Calculated properties

Formula & Symmetry & System & Method & Remark & Result \\
\hline
Ni$_{3}$Si & Pm$\bar{3}$m & carbon at an interstitial site ($\mathrm{C_{i}}$) & RPBE + defect scattering theory & not checked against measurements; may not be converged with the cell's size & specific residual resistivity (dilute limit) 42.0 μΩ cm per at.% \\
TiSi2 & Fddd & Zn on Si's site, with a the shortest axis and c the longest & LAK + defect scattering theory & not checked against measurements & average residual resistivity per at.% over crystal directions, dilute limit 7.96 μΩ cm per at.% \\
Mo$_{3}$Si & Pm$\bar{3}$n & molybdenum-on-silicon antisite defect ($\mathrm{Mo_{Si}}$) & RPBE + defect scattering theory & not checked against measurements & specific residual resistivity (dilute limit) 24.3 μΩ cm per at.% \\
CuAl & C2/m & Mg on Al's site, the 4i Al site whose nearest neighbor is Cu at 2.50 Å, cell with β = 125° & RPBE + defect scattering theory & not checked against measurements & average residual resistivity per at.% over crystal directions, dilute limit 1.45 μΩ cm per at.% \\
CuAl$_{2}$ & I4/mcm & silicon-on-aluminum substitution ($\mathrm{Si_{Al}}$) & LAK + defect scattering theory & not checked against measurements & average residual resistivity per at.% over crystal directions, dilute limit 1.86 μΩ cm per at.% \\
TiSi & Pnma & tungsten-on-titanium substitution ($\mathrm{W_{Ti}}$) & RPBE + defect scattering theory & not checked against measurements; only the initial slope, as a whole at.% may add far less & average residual resistivity per at.% over crystal directions, dilute limit 23.5 μΩ cm per at.% \\
Al$_{3}$Zr & Pm$\bar{3}$m & aluminum-on-zirconium antisite defect ($\mathrm{Al_{Zr}}$) & LAK + defect scattering theory & not checked against measurements & specific residual resistivity (dilute limit) 13.2 μΩ cm per at.% \\
Hf2Si & I4/mcm & off-center O on Si's site & r2SCAN + defect scattering theory & not checked against measurements & average residual resistivity per at.% over crystal directions, dilute limit 50.4 μΩ cm per at.%; specific residual resistivity along the a axis (dilute limit) 59.4 μΩ cm per at.%; dilute-limit defect resistivity per at.% for current along c 32.5 μΩ cm per at.% \\
Ru2Si & Pnma & Cl on Ru's site, the 4c Ru site whose nearest neighbor is Si at 2.44 Å & PBEsol + defect scattering theory & not checked against measurements & average residual resistivity per at.% over crystal directions, dilute limit 65.1 μΩ cm per at.% \\
Cu & Fm$\bar{3}$m & bismuth at a substitutional site ($\mathrm{Bi_{Cu}}$) & r2SCAN + defect scattering theory & - & specific residual resistivity (dilute limit) 4.46 μΩ cm per at.% \\
CoSi$_{2}$ & Fm$\bar{3}$m & rhodium-on-cobalt substitution ($\mathrm{Rh_{Co}}$) & RPBE + defect scattering theory & not checked against measurements & specific residual resistivity (dilute limit) 3.72 μΩ cm per at.% \\
NiAl & Pm-3m & Mg on Ni's site & PBEsol + defect scattering theory & not checked against measurements & specific residual resistivity (dilute limit) 2.91 μΩ cm per at.% \\